Simulation summary

Sr9CaSi6 (space group #12), neutral native Si interstitial, 32-atom cell by PBEsol → largest shift of a host atom 1.071 Å
RhPt2Zn4 (space group I4/mmm), neutral N interstitial, 28-atom cell, from the pure elements by r2SCAN-L (remark: doubtful: it includes the strain energy of another functional's geometry) → formation energy 2.40 eV
Ba2WO3F4 (space group #9), Br incorporated on the O sublattice (site 3 of 3), 1 in 12 by WC → theoretical widest gap near the Fermi level 3.384 eV, theoretical gap between filled and empty levels 0.403 eV
Sn3GeSe4 (space group Pm), Te substituting for Se (site 1 of 4), 1 in 16 by rVV10 → substitution energy 0.35 eV
RbAgH2Br4 (space group I222), (010) surface, 12.1 Å film by r2SCAN → ionization potential 6.08 eV
scheelite-type BaMoO4, Co incorporated on the Mo sublattice, 1 in 4 by PBEsol → net spin moment of the cell 1 μB, largest spin moment on one atom 0.499 μB
Sc3NbO (space group #166), Sn incorporated on the Nb sublattice, 1 in 7 by PET-MAD-S 1.6 (machine-learned potential) → substitution energy -3.18 eV
Ni4CuAl3 (space group #123) by PBEsol → volume 11.5 Å³/atom
Mg2NiAg (space group #123) by LDA → density of states within about 0.2 eV of the Fermi level 0.456 states/eV per atom, mean Fermi velocity 6.464 10⁵ m/s
Sc2Mn3Cd4 (space group #69) by r2SCAN → density of states within about 0.4 eV of the Fermi level 0.715 states/eV per atom, spin polarisation near the Fermi level -37.59 %, largest spin moment on one atom 3.856 μB
Ti3InS6 (space group #148) by LDA → density of states within about 0.4 eV of the Fermi level 0.412 states/eV per atom
Co2PdAu6 (space group #12) by HSE06 → theoretical band gap 0.00 eV